Simulation summary

Task: estimate the HSE06 hybrid DFT result for an added O atom (bonded to 4 Hf at 2.02 to 2.59 Å; 2.8 Å into the amorphous HfO2 from the interface) at interstitial O (charge -2; 2.8 Å into the amorphous HfO2 from the interface) in a stack of all-amorphous HfO$_{2}$-on-SiO$_{2}$ stack (remark: one small model of the interface; includes a wider rearrangement of the stack; atoms move off their sites).
Answer: O IAO charge (ground state) -0.82 e